MoO2Cl2 adsorbed on Mo(110) precovered with 10.7 NH per nm², 1.12 nm² cell; RPBE//rev-vdW-DF2 (remark: the same calculation in rev-vdW-DF2 missed its lab check on clean surfaces; the layer rearranges into a higher form than its reference, and a lower one may exist; it may split as it lands); change in adsorption energy from the clean surface (positive if weaker): 2.44 eV
NH3 adsorbed on a (0001) ruthenium surface already carrying 1.9 ethylcyclopentadienyl ligands per square nanometer, slab cell with a surface area of 1.59 nm²; rev-vdW-DF2 (remark: this method missed its lab check on clean surfaces; the clean surface's cell may differ in width); change in adsorption energy from the clean surface (positive if weaker): 0.38 eV
atomic H adsorbed on Rh(111) precovered with 1.3 acac per nm², 1.57 nm² cell, acac: acetylacetonate; rev-vdW-DF2 (remark: this method missed its lab check on clean surfaces; the clean surface's cell may differ in width); change in adsorption energy from the clean surface (positive if weaker): 0.01 eV
Al(C2H5)3 adsorbed on Al/Ni-terminated NiAl(110) precovered with 1.8 (Cp) per nm², 1.64 nm² cell; optB88-vdW//rev-vdW-DF2 (remark: the same calculation in rev-vdW-DF2 missed its lab check on clean surfaces; the clean surface's cell may differ in width); change in adsorption energy from the clean surface (positive if weaker): -0.09 eV
Ir(MeCp)(chd) adsorbed on Ir(111) precovered with 5.6 CO per nm², 1.61 nm² cell, chd: 1,3-cyclohexadiene; r2SCAN+rVV10//rev-vdW-DF2 (remark: the same calculation in rev-vdW-DF2 missed its lab check on clean surfaces; includes a transfer of charge that depends on the cell, and is probably overstated; it binds differently on the clean surface); change in adsorption energy from the clean surface (positive if weaker): 0.38 eV